We ran AM05 on ordered Zn2Sn0.5Si0.5O4 (I-4) and found that its mean electron effective mass is 0.26 m_e. We ran GFN1-xTB (tight binding) on Al4NP3 (Amm2) (P = 4 GPa) and found that its volume is 18.4 Å³/atom. When BaCuSn (P-6m2) is calculated with DFT-LDA, the density of states within about 0.2 eV of the Fermi level is 0.839 states/eV per atom and the mean Fermi velocity is 3.641 10⁵ m/s. When CuHg2AlTe4 (I-42m) is calculated with MACE-MPA-0 (machine-learned potential), the elastic constant C44 is 21.68 GPa, the Poisson's ratio (Hill average) is 0.329, the longitudinal speed of sound in a polycrystal is 3.082 km/s, the transverse speed of sound in a polycrystal is 1.555 km/s and the elastic Debye temperature is 162.3 K.